formula  symmetry  functional  result
orthorhombic GeH2Cl2  Cmc2_1, #36  rev-vdW-DF2  volumetric mass density 2.22 g/cm³; energy above the convex hull of competing phases 78 meV atom⁻¹
tetragonal cesium strontium hydride Cs3Sr2H7  I4/mmm, #139  HSEsol  calculated E_gap 3.61 eV
LiNi2Si2  P4/nmm  DFT (r2SCAN)  magnetic moment per atom 0.00 μB/atom
rhombohedral titanium vanadium oxide TiVO3  R-3, #148  r²SCAN+rVV10  magnetic moment per atom 0.00 μB/atom